DFT results

Crystal  Symmetry  System  Theory  Substitution energy E_sub [eV]
Ga2PSb  P3m1  Mg substituting for Ga (next to 3 P and 1 Sb), 1 in 18  DFT-r2SCAN  -0.74